Simulation summary

Calculations on the gas-phase ion-pair formation e⁻ + BMe(AsH3) → B(AsH3)⁺ + CH3⁻ + e⁻ with PBE0-D3(BJ)//ωB97X-D3(BJ) (remark: not checked against measurements; a ground state's spin is unsure) yield a reaction threshold energy from thermochemistry at 0 K of 10.62 eV.
Calculations on SiCl4 adsorbed on a free monolayer of MoS2 (coverage 0.72 per nm², intact) with r²SCAN+rVV10 yield a smallest interatomic distance between non-bonded adsorbate Cl and surface S atoms of 3.64 Å and a largest change in Si–Cl bond distance upon adsorption of 0.002 Å.
With rev-vdW-DF2, we obtain for the reaction Nb(CH3O)5(g) + 2 SiH3CH3(g) → NbSi2(s) + 5 HCHO(g) + 9/2 H2(g) + 2 CH4(g) (remark: this method missed its lab check, putting depositions too far uphill) an electronic reaction energy ΔEr of 6.64 eV, a reaction free energy at 200 °C with each gas at 1 bar of 0.62 eV, a reaction free energy at 300 °C with each gas at 1 bar of -0.43 eV and a reaction free energy at 400 °C with each gas at 1 bar of -1.48 eV.
With rev-vdW-DF2, we obtain for the reaction AlH(CH3CH(CH3)O)* → Al(CH3CH(CH3)O)* + H* on Al-terminated Al3Ti(110) (remark: this method missed its lab check) a reaction barrier measured from the adsorbed reactant of 0.86 eV.
Calculations on the etch step (*O)2SiF2 + HCl(g) → (*O)SiClF2 + *OH (HCl breaking the Si-O back bond; once the site has reacted with 1 HF) on a-SiO₂ slab carrying 1.4 free OH per nm² of surface (at the Si that starts bonded to F at 1.58, F at 1.58, O at 1.59 and O at 1.60 Å, whose 1.60 Å bond breaks, 1.45 nm² cell) with r²SCAN+rVV10 (remark: one patch of a glass that a learned potential made; one site of one small amorphous model; the surface is metastable, as it has a lower form) yield a ZPE correction to Ea (adsorbed state → TS) of -0.02 eV, a zero-point energy difference, transition state minus isolated reactants of 0.03 eV, a ΔZPE_ads (before reaction) of 0.04 eV and a zero-point term in the energy of reaction, referenced to the separated reactants of 0.11 eV.
With r²SCAN, we obtain for an H atom (neighbours Ga at 1.52 Å (which has 3 O), Zn at 1.94 Å (4 O); nearest O at 2.05 and 2.73 Å) at an O vacancy holding one H (charge -1; as H on metal; the missing O was bonded to 1 In, 2 Ga and 1 Zn; nearest metals Zn at 1.6 Å, In at 2.0 Å, Ga at 2.3 Å, In at 3.2 Å and Ga at 3.4 Å) in amorphous InGaZnO4 of low density (5.24 g/cm³) (remark: such values missed their lab check, which had only other elements; a learned potential made the glass; it may ionize in a larger cell; metals trap two of the electrons, and in HSE06 such forms are almost never as stable as charge +1) a ²H NMR quadrupolar coupling parameter C_Q of 0.085 MHz and an electric field gradient asymmetry parameter of 0.19.
With LAK on r²SCAN geometries, we obtain for an O atom (neighbours Ga at 1.83 Å (which has 4 O), Zn at 1.95 Å (4 O), In at 2.10 Å (6 O); H at 2.20 Å; 2.2 Å from the defect) at interstitial H (charge 0; as H on metal; nearest metals Zn at 1.8 Å, Zn at 1.9 Å, Zn at 2.6 Å, Ga at 2.6 Å and Zn at 3.0 Å) in non-crystalline In–Ga–Zn oxide with [In]:[Ga]:[Zn] = 2:1:3 (remark: a learned potential made the glass; the structure isn't a minimum in HSE06; this form is never the stable one in HSE06) a s contribution to the local spin moment in the PAW sphere of 0.004 electrons and a p contribution to the atom's net spin in its projector augmented-wave (PAW) sphere of 0.096 electrons.
Calculations on the etch step (*N)HfF3 + H2O(g) → *NH + HfF3(OH)(g) (H2O breaking the last Hf-N back bond; once the site has reacted with 2 HF; Hf in place of the reacting Si atom; the site also has a dative bond to *NH2) on (0001)-oriented β-Si₃N₄ covered by NH₂ and NH species at respective areal densities of 6.0 and 6.0 per nm² (1.50 nm² cell) with transition-state theory on rev-vdW-DF2//r²SCAN+rVV10 (remark: r2SCAN+rVV10 missed its lab check on barriers; the products lie above the transition state) yield a common logarithm of the rate in s⁻¹ per empty site for crossing the barrier from the gas at 1 Torr and 25 °C of -1.0, a common logarithm of the rate in s⁻¹ per empty site for crossing the barrier from the gas at 1 Torr and 250 °C of -0.1, a common logarithm of the rate in s⁻¹ per empty site for crossing the barrier from the gas at 1 Torr and 600 °C of 0.4, a log base 10 of the per-second reaction rate constant of the adsorbed species at 25 °C of 3.7, a log base 10 of the per-second reaction rate constant of the adsorbed species at 250 °C of 7.3 and a log base 10 of the per-second reaction rate constant of the adsorbed species at 600 °C of 9.2.
With scalar-relativistic MP2, we obtain for a single gas-phase pair of neutral Cr and Ir atoms (lowest electronic state found, head-on collision, by centre-of-mass energy) (remark: not checked against measurements) a minimum internuclear distance at a collision energy of 300 eV of 0.848 Å, a minimum internuclear distance at a collision energy of 1000 eV of 0.639 Å and a minimum internuclear distance at a collision energy of 3000 eV of 0.4607 Å.
With ωB97M-V//ωB97X-D3(BJ), we obtain for the unimolecular decomposition of (CF₃)₂CHOH(g) to (CF₃)₂COH(g) and H(g) (parent molecule: hexafluoroisopropanol) (remark: not checked against measurements) a BDE(0 K) of 4.04 eV.
With optB88-vdW//rev-vdW-DF2, we obtain for the elementary step NH₃* + F* → NH₂* + HF* on Al/Rh-terminated RhAl(110) (remark: the same calculation in rev-vdW-DF2 missed its lab check; a lower minimum lies just before the saddle) a transition-state energy relative to the separately adsorbed reactants of 1.10 eV.
Calculations on the reaction Si2H6(g) → Si2H5* + H* (dissociative adsorption) at the two atoms of one dimer (bare Si and bare Si) on clean Si(001)-(2×1) (2.36 nm² cell) with transition-state theory on RPBE//r²SCAN+rVV10 (remark: r2SCAN+rVV10 missed its lab check on barriers) yield a lg(r/s⁻¹) per free surface site, gas → TS, 1 Torr, 400 °C of -1.6, a lg(r/s⁻¹) per free surface site, gas → TS, 1 Torr, 600 °C of -1.0, a lg(r/s⁻¹) per free surface site, gas → TS, 1 Torr, 800 °C of -0.5 and a lg(r/s⁻¹) per free surface site, gas → TS, 1 Torr, 1000 °C of -0.2.